Calculated properties

optB88-vdW//rev-vdW-DF2 gives the reaction PtO(Cp)* → Pt(Cp)* + O* on Pt(111) (remark: this method puts whole depositions too far uphill; an adsorbate's ring lies on the surface, and has nearly left its metal) a reaction energy at infinite separation of the adsorbed species of -0.36 eV.
PBEsol on rescaled r2SCAN geometries predicts that a pair of Si atoms, each substituting for Ru, in Ru (P6_3/mmc, hexagonal) (96-site supercell) (remark: the same calculation in r2SCAN missed its lab check on indium's pairs in Cu and Ag; the interaction reaches far, so further shells and periodic images may matter) has a maximum binding energy among the configurations examined (attraction positive) of 0.088 eV.
rev-vdW-DF2//r2SCAN+rVV10 predicts that the reaction HfCl3* + F* → Hf vacancy + HfFCl3(g) at a top Hf atom (originally bonded to 6 F) on (-111) HfF4 surface (1.78 nm² cell) (remark: not checked against measurements; a state may be metastable) has an etch product desorption energy of 2.00 eV.
LAK ΔSCF on r2SCAN geometries gives a Zn atom (neighbours O at 1.95, 1.98 and 2.05 Å; H at 1.70 Å; nearest metal In at 3.03 Å; 1.7 Å from the defect) at an O vacancy holding one H (charge -1; as H on metal; the missing O was bonded to 1 In and 3 Zn; nearest metals Zn at 1.5 Å, Zn at 1.9 Å, In at 2.2 Å, Zn at 2.7 Å and Zn at 2.9 Å) in amorphous In-Zn-O with In:Zn = 1:3 (remark: not checked against measurements; a learned potential made the glass; it may ionize in a larger cell; metals trap two of the electrons, and in HSE06 such forms are almost never as stable as charge +1; without the cell's charged background, about 0.2 eV higher per unit of positive charge) a XPS chemical shift ΔEb of the Zn 2p level relative to its mean in the defect-free film of 0.10 eV.
HSE gives a Hf dopant on a Si site adjacent to a N vacancy in beta-Si3N4 (P6_3/m, hexagonal) (charge 0, spin 1/2, on the N site with 3 Si at a mean 1.73 Å, about Cs symmetry, nucleus: N with 3 Si at 1.73 to 1.74 Å, 5.29 Å from the atom with the most spin, mean of 2 alike) a Np↑ − Np↓ in the atom's PAW sphere of 0.001 electrons.
r2SCAN+rVV10 gives the reaction H2 → H* + H* (dissociative adsorption) on bare β-Ga2O3(010) surface (1.37 nm² cell) a ZPE correction to the activation barrier, relative to the adsorbed state of 0.01 eV, a zero-point vibrational energy (ZPVE) correction to the TS energy, relative to the separated reactants of 0.13 eV and a zero-point vibrational contribution to ΔE_ads in the pre-reaction state of 0.12 eV.
HSE06 ΔSCF on r2SCAN+rVV10 geometries gives a C atom (bonded to O and 2 Co) of intact adsorbed dicobalt hexacarbonyl tert-butylacetylene on adsorbate-free Ge(100) with buckled Ge-Ge dimers in a p(2×2) arrangement (coverage 0.78 per nm²) (remark: not checked against measurements; partly dissociated, with a bond stretched by over 18%; less sure, as electrons probably drifted into a level that the hole pulls down) a core-level C 1s binding-energy shift (relative to C bonded to O and Co in gaseous CCTBA, a mean over 6 such atoms) of -1.84 eV.
GGA-PBEsol gives randomly placed Nb atoms on W sites in W (Im-3m) (12.0 per 100 lattice sites) a g(EF), electronic density of states per atom at the Fermi level of 0.37 states/(eV atom).
rev-vdW-DF2 predicts that the band of the Hf-O stretch of OH bonded to Hf (one mode per cell) at the reacting site before the step O-H* + TiCl4 → O-TiCl3* + HCl on hydroxylated m-HfO2(-111) with 2.3 terminal and 2.3 bridging OH groups per nm² (1.3 nm² cell) (remark: not checked against measurements; less sure, as it couples to atoms that were held) has an IR intensity per cell with the field normal to the surface of 26 km/mol.
HSE06 on r2SCAN geometries gives Cd_Si at the 60° perfect dislocation in Si (Fd-3m, cubic) (Burgers vector 1/2⟨110⟩, line along ⟨110⟩, glide plane (111), core structure: glide set, with a 5/7 ring and its core atoms paired along the line, one defect per 15.4 Å of line) (remark: the same calculation in r2SCAN missed its lab check) a defect–dislocation binding energy for q = -1, positive for attraction of 1.55 eV and a defect–dislocation binding energy for q = 0, positive for attraction of 1.36 eV.
HSE06 on r2SCAN geometries predicts that Be-doped SiGe (F-43m, 7.3×10²⁰ cm⁻³, 3.12% of Ge sites substituted) (ordered alloy, periodic array of neutral dopants, at the undoped r2SCAN lattice, no spin-orbit coupling) (remark: not checked against measurements) has an energy of the L valley above the CBM (undoped) of 0.427 eV and a change with doping in the height of the L valley above the conduction band edge of 0.016 eV.
transition-state theory on r2SCAN+rVV10 predicts that a single Sb adatom at a close-packed step of Cu(100) (remark: this method missed its lab check on barriers) has a jump rate per path over the step edge to the lower terrace at 25 °C of 1e-08 s⁻¹, a jump rate per path over the step edge to the lower terrace at 100 °C of 0.00013 s⁻¹, a jump rate per path over the step edge to the lower terrace at 250 °C of 5.9 s⁻¹ and a jump rate per path over the step edge to the lower terrace at 400 °C of 2300 s⁻¹.
HSE predicts that Ir on Zr's site in monoclinic ZrO2 (P21/c) (charge +3, spin 2, about C1 symmetry, nucleus: O with 1 Ir at 1.86 Å and 2 Zr at 2.20 to 2.26 Å, 1.86 Å from the atom with the most spin) has a Np↑ − Np↓ in the atom's PAW sphere of 0.242 electrons.
r2SCAN on r2SCAN+rVV10 geometries gives a freestanding Hf0.5Zr0.5O2 membrane with (111) faces and 6 cation layers, derived from the polar oIII polymorph (Pca2_1) (polar axis c, Hf and Zr in alternate planes, 1×2 cell, with 2 × (OH⁻ added on the positive face and H⁺ added on the negative face), doped with 2 Y for Hf and 1 O vacancy per 91 Å² cell, dopants in the outermost cation layer at the polarization's negative face) (remark: not checked against measurements; includes a lasting rearrangement of the host; sensitive to the arrangement of H) a Δ[E_vac(+P face) − E_vac(−P face)] on doping of 0.52 eV.
r2SCAN with semicore states predicts that an O atom (bonded to 3 In and 1 Ga at 1.99 to 2.20 Å) in amorphous In-Ga-O with In:Ga = 3:1 (defect-free, quenched sample 8) (remark: such values missed their lab check; a learned potential made the glass) has a C_Q (e²qQ/h) of ¹⁷O of 2.81 MHz.
r2SCAN with half a core hole gives an O atom (neighbours Ga at 1.78 Å (which has 4 O), Ga at 1.79 Å (4 O); 3.12 Å from the defect) at an O vacancy (charge +2; the missing O was bonded to 2 In and 1 Ga; nearest metals In at 2.2 Å, In at 2.3 Å, Ga at 2.8 Å, Ga at 3.3 Å and Ga at 3.5 Å) in amorphous In-Ga-O with In:Ga = 1:2 (1 eV broadening, energy scale calibrated to ZnO's measured peak) (remark: not checked against measurements; a learned potential made the glass; includes a lasting rearrangement of the glass) an O K-edge σ_abs at peak 1 of 3 of 1.18 Mb, an O K-edge XANES peak height (absolute cross section, 2nd of 3 peaks) of 0.96 Mb and an O K-edge XANES intensity at the top of peak 3 of 3 (as a cross section) of 0.50 Mb.